Task: estimate the r2SCAN result for BaNi9Al10 (No. 156).
Answer: mass density 5.48 g/cm3, E_hull (compound itself excluded from the hull) 47 meV atom⁻¹, atomization energy per atom 4.58 eV atom⁻¹ and Fermi-level density of states 0.48 per eV per atom